Computed values

Formula  Symmetry  Case  Theory  Remark  Substitutional energy [eV]
In₃Al₃P₄As₂  #156  S substituting for P (site 4 of 4), site fraction 1/12  r2SCAN+D3(BJ)  doubtful: it includes the strain energy of another functional's geometry  0.3
Cs₂LiIrBr₆  #164  Te substituting for Br, site fraction 1/18  SCAN+rVV10  doubtful: it includes the strain energy of another functional's geometry  2.3
β-trilithium tantalate  -  Sn substituting for Ta, site fraction 1/4  HSE06  doubtful: it includes the strain energy of another functional's geometry  8.1
HfPtNiZn  #119  Sc substituting for Hf, site fraction 1/8  r2SCAN+SOC  doubtful: it includes the strain energy of another functional's geometry  -0.2
silver metaborate  #122  H substituting for O, site fraction 1/16  MACE-MPA-0 (machine-learned potential)  -  2.8
3R-moly disulfide  #160  Rh substituting for Mo, site fraction 1/16  rVV10  -  3.9
calcium metagermanate perovskite  #62  Pd substituting for Ca, site fraction 1/8  HSE06  -  7.5
SrBi₂O₆  #162  Mg substituting for Bi, site fraction 1/6  PBEsol  -  1.6